When NaGdCu₆O₈ (Pm3̄) is calculated with r2SCAN+U, the EFG tensor eigenvalue Vzz for Na is 0.149 ×10²¹ V/m², the quadrupole asymmetry parameter for sodium is 0.76, the modulus of the sodium nuclear quadrupole coupling e²Qq/h is 0.376 MHz, the Na NQR frequency ν_NQR (highest line) is 0.205 MHz, the EFG tensor eigenvalue Vzz for Gd is 0.89 ×10²¹ V/m² and the quadrupole asymmetry parameter for gadolinium is 0.48.
When MgPdIn (I4mm) is calculated with r²SCAN, the EFG tensor eigenvalue Vzz for Mg is 0.39 ×10²¹ V/m², the quadrupole asymmetry parameter for magnesium is 0.00, the modulus of the magnesium nuclear quadrupole coupling e²Qq/h is 1.87 MHz, the Mg NQR frequency ν_NQR (highest line) is 0.561 MHz, the EFG tensor eigenvalue Vzz for Pd is -2.12 ×10²¹ V/m² and the quadrupole asymmetry parameter for palladium is 0.00.
We ran r2SCAN+rVV10 on Tl₃YAc₂Se₆ (C2/m) and found that its EFG tensor eigenvalue Vzz for Y is 1.07 ×10²¹ V/m², its quadrupole asymmetry parameter for yttrium is 0.40, its EFG tensor eigenvalue Vzz for Ac is 10.4 ×10²¹ V/m² and its quadrupole asymmetry parameter for actinium is 0.20.
We ran r2SCAN+rVV10 on RbAg₂AsS₄ (I4̄2m) and found that its EFG tensor eigenvalue Vzz for As is 0.87 ×10²¹ V/m², its quadrupole asymmetry parameter for arsenic is 0.00, its modulus of the arsenic nuclear quadrupole coupling e²Qq/h is 6.51 MHz, its As NQR frequency ν_NQR (highest line) is 3.25 MHz, its EFG tensor eigenvalue Vzz for S is 20.5 ×10²¹ V/m² and its quadrupole asymmetry parameter for sulfur is 0.55.
We ran r²SCAN on Cu₆ZnAl₂ (C2/c) and found that its EFG tensor eigenvalue Vzz for Zn is -1.16 ×10²¹ V/m², its quadrupole asymmetry parameter for zinc is 0.43, its modulus of the zinc nuclear quadrupole coupling e²Qq/h is 3.41 MHz, its Zn NQR frequency ν_NQR (highest line) is 0.990 MHz, its EFG tensor eigenvalue Vzz for Al is -0.45 ×10²¹ V/m² and its quadrupole asymmetry parameter for aluminum is 0.32.
We ran r²SCAN on Ba3Ir4Sn4 (I-43m) and found that its EFG tensor eigenvalue Vzz for Ba is -26.2 ×10²¹ V/m², its quadrupole asymmetry parameter for barium is 0.00, its modulus of the barium nuclear quadrupole coupling e²Qq/h is 150 MHz, its Ba NQR frequency ν_NQR (highest line) is 74.9 MHz, its EFG tensor eigenvalue Vzz for Sn is -16.9 ×10²¹ V/m² and its quadrupole asymmetry parameter for tin is 0.00.
We ran r²SCAN on Sr2LaRh4Sn3 (P-4m2) and found that its EFG tensor eigenvalue Vzz for Sr is -1.99 ×10²¹ V/m², its quadrupole asymmetry parameter for strontium is 0.69, its modulus of the strontium nuclear quadrupole coupling e²Qq/h is 14.7 MHz, its Sr NQR frequency ν_NQR (highest line) is 2.35 MHz, its EFG tensor eigenvalue Vzz for La is 24.4 ×10²¹ V/m² and its quadrupole asymmetry parameter for lanthanum is 0.00.
We ran r2SCAN+rVV10 on Rb₅O₂Cl (I4/mcm) and found that its EFG tensor eigenvalue Vzz for O is 1.79 ×10²¹ V/m², its quadrupole asymmetry parameter for oxygen is 0.73, its modulus of the oxygen nuclear quadrupole coupling e²Qq/h is 1.11 MHz, its O NQR frequency ν_NQR (highest line) is 0.307 MHz, its EFG tensor eigenvalue Vzz for Cl is -0.75 ×10²¹ V/m² and its quadrupole asymmetry parameter for chlorine is 0.00.
When K3Ca2NpSe6 (C2/m) is calculated with r2SCAN+rVV10, the EFG tensor eigenvalue Vzz for Ca is 0.61 ×10²¹ V/m², the quadrupole asymmetry parameter for calcium is 0.17, the modulus of the calcium nuclear quadrupole coupling e²Qq/h is 0.600 MHz and the Ca NQR frequency ν_NQR (highest line) is 0.128 MHz.
When Sr2In4Ga3Al (P-4m2) is calculated with r²SCAN, the EFG tensor eigenvalue Vzz for Sr is 1.60 ×10²¹ V/m², the quadrupole asymmetry parameter for strontium is 0.28, the modulus of the strontium nuclear quadrupole coupling e²Qq/h is 11.8 MHz, the Sr NQR frequency ν_NQR (highest line) is 1.96 MHz, the EFG tensor eigenvalue Vzz for Al is -1.83 ×10²¹ V/m² and the quadrupole asymmetry parameter for aluminum is 0.00.
When SrInSn₃ (Pnma) is calculated with r²SCAN, the EFG tensor eigenvalue Vzz for Sr is -1.33 ×10²¹ V/m², the quadrupole asymmetry parameter for strontium is 0.61, the modulus of the strontium nuclear quadrupole coupling e²Qq/h is 9.83 MHz, the Sr NQR frequency ν_NQR (highest line) is 1.59 MHz, the EFG tensor eigenvalue Vzz for In is -4.01 ×10²¹ V/m² and the quadrupole asymmetry parameter for indium is 0.57.
When beta-silver iodate is calculated with r2SCAN+rVV10, the EFG tensor eigenvalue Vzz for Ag is 6.45 ×10²¹ V/m², the quadrupole asymmetry parameter for silver is 0.46, the EFG tensor eigenvalue Vzz for I is -53.9 ×10²¹ V/m², the quadrupole asymmetry parameter for iodine is 0.04, the modulus of the iodine nuclear quadrupole coupling e²Qq/h is 897 MHz and the I NQR frequency ν_NQR (highest line) is 269 MHz.
We ran r²SCAN on Ti₆PtBi (Pm3̄) and found that its EFG tensor eigenvalue Vzz for Ti is -4.10 ×10²¹ V/m², its quadrupole asymmetry parameter for titanium is 0.02, its modulus of the titanium nuclear quadrupole coupling e²Qq/h is 24.5 MHz and its Ti NQR frequency ν_NQR (highest line) is 5.24 MHz.
We ran r²SCAN on Ba₃LaZn₄ (P4/mmm) and found that its EFG tensor eigenvalue Vzz for La is 9.89 ×10²¹ V/m², its quadrupole asymmetry parameter for lanthanum is 0.00, its modulus of the lanthanum nuclear quadrupole coupling e²Qq/h is 49.3 MHz and its La NQR frequency ν_NQR (highest line) is 10.6 MHz.
We ran r²SCAN on RbPb₂F₅ (Immm) and found that its EFG tensor eigenvalue Vzz for Rb is -1.80 ×10²¹ V/m², its quadrupole asymmetry parameter for rubidium is 0.25, its modulus of the rubidium nuclear quadrupole coupling e²Qq/h is 5.80 MHz, its Rb NQR frequency ν_NQR (highest line) is 2.93 MHz, its EFG tensor eigenvalue Vzz for Pb is -10.2 ×10²¹ V/m² and its quadrupole asymmetry parameter for lead is 0.34.
When Cu2CdSiTeSe3 (Cm) is calculated with r²SCAN, the EFG tensor eigenvalue Vzz for Cu is 0.70 ×10²¹ V/m², the quadrupole asymmetry parameter for copper is 0.97, the modulus of the copper nuclear quadrupole coupling e²Qq/h is 3.75 MHz, the Cu NQR frequency ν_NQR (highest line) is 2.15 MHz, the EFG tensor eigenvalue Vzz for Cd is 5.67 ×10²¹ V/m² and the quadrupole asymmetry parameter for cadmium is 0.28.